Calculated properties

According to BEEF-vdW, MgCd3SeTe3 (space group Amm2) has a heat of formation of -0.59 eV atom⁻¹.
According to AM05, ordered Mg₁.₅Zn₀.₅Au (space group Cmmm, no. 65) (remark: doubtful: it includes the strain energy of another functional's geometry) has a heat of formation of -0.42 eV atom⁻¹.
At the r²SCAN level, NaZnSb (space group P63mc) (remark: doubtful: it includes the strain energy of another functional's geometry) shows a heat of formation of -0.41 eV atom⁻¹.
According to TPSS, AlZn₃GaSe₆ (space group R3m, no. 160) (remark: doubtful: it includes the strain energy of another functional's geometry) has a heat of formation of -0.64 eV atom⁻¹.
According to HSE06, Cu₂SiSe₃ (space group Imm2, no. 44) has a heat of formation of -0.41 eV atom⁻¹.
According to PET-OMAD-S (machine-learned potential), PdAl₂Se₄ (space group I-42m, no. 121) has a heat of formation of -0.53 eV atom⁻¹.
According to PET-OMat-S (machine-learned potential), Ti₂MnFeRu₄ (space group I4/mmm, no. 139) has a heat of formation of -0.32 eV atom⁻¹.
At the PBEsol+D3 level, Cd₂Hg₂Se₃Te (space group R3m, no. 160) shows a heat of formation of -0.27 eV atom⁻¹.
According to PET-OMAD-S (machine-learned potential), HfNbMo₂C₄ (space group Pmm2, no. 25) has a heat of formation of -0.37 eV atom⁻¹.
At the PET-MAD-S 1.6+D3(BJ) (machine-learned potential) level, BeZnPb2N4 (space group I-4) shows a heat of formation of 0.17 eV atom⁻¹.
At the LDA level, SrYGa (space group I4/mmm, no. 139) (remark: doubtful: it includes the strain energy of another functional's geometry) shows a heat of formation of -0.34 eV atom⁻¹.
According to HSE06, In₃AlSb₂As₂ (space group R3m, no. 160) has a heat of formation of -0.29 eV atom⁻¹.
At the GAM level, Ta₃Ga (space group P4/mmm, no. 123) shows a heat of formation of -0.23 eV atom⁻¹.
At the MACE-MPA-0 (machine-learned potential) level, Ba₂BiSbO₂Te₃ (space group Cm, no. 8) shows a heat of formation of -1.46 eV atom⁻¹.
At the HSE06 level, La₃GeTe₂ (space group P-3m1, no. 164) (remark: doubtful: it includes the strain energy of another functional's geometry) shows a heat of formation of -1.61 eV atom⁻¹.
According to LDA, Zr₃S₄Te₂ (space group P3m1, no. 156) has a heat of formation of -1.41 eV atom⁻¹.
According to MS-PBEl, Sr₂PdGa₃ (space group P-6m2, no. 187) has a heat of formation of -0.58 eV atom⁻¹.
At the rev-vdW-DF2 level, In₃AlP₂Sb₂ (space group Cmm2, no. 35) (remark: doubtful: it includes the strain energy of another functional's geometry) shows a heat of formation of -0.14 eV atom⁻¹.
According to r²SCAN, DyNi₂O₆ (space group P-31m, no. 162) has a heat of formation of -1.63 eV atom⁻¹.
According to PET-MAD-S 1.6 (machine-learned potential), SnPbAuBr₇ (space group P1, no. 1) has a heat of formation of -0.80 eV atom⁻¹.
According to PBEsol, Ba2ZnAl (space group R3m) has a heat of formation of -0.14 eV atom⁻¹.
At the HSE06+D3(BJ) level, Hf₂TiS₆ (space group C2/m, no. 12) (remark: doubtful: it includes the strain energy of another functional's geometry) shows a heat of formation of -1.74 eV atom⁻¹.
At the PBEsol level, KRbO (space group P4/nmm, no. 129) shows a heat of formation of -0.92 eV atom⁻¹.
According to r²SCAN, CaSnTe₂ (space group P4/mmm, no. 123) has a heat of formation of -1.09 eV atom⁻¹.
At the PBEsol level, LiHfRhSi (space group F-43m, no. 216) shows a heat of formation of -0.81 eV atom⁻¹.
According to HSE06, CaAu2Al (space group P63/mmc) has a heat of formation of -0.65 eV atom⁻¹.
According to optPBE-vdW, MoRu2IrAl2 (space group I4mm) has a heat of formation of -0.57 eV atom⁻¹.
At the BEEF-vdW level, VMoO5 (space group P4/n) (remark: doubtful: it relaxed to a cell whose proportions differ from the given one's by over 8%) shows a heat of formation of -2.20 eV atom⁻¹.
At the rev-vdW-DF2 level, CdHgZnTe₃ (space group Cm, no. 8) (remark: doubtful: it includes the strain energy of another functional's geometry) shows a heat of formation of -0.27 eV atom⁻¹.
At the LDA level, ScCuSi (space group P-62m, no. 189) (remark: doubtful: it includes the strain energy of another functional's geometry) shows a heat of formation of -0.72 eV atom⁻¹.
According to r²SCAN, CaSe₂ (space group Cmcm, no. 63) has a heat of formation of -1.34 eV atom⁻¹.
According to TPSS, ZrNi6P4 (space group P-6m2) (remark: doubtful: it includes the strain energy of another functional's geometry) has a heat of formation of -0.65 eV atom⁻¹.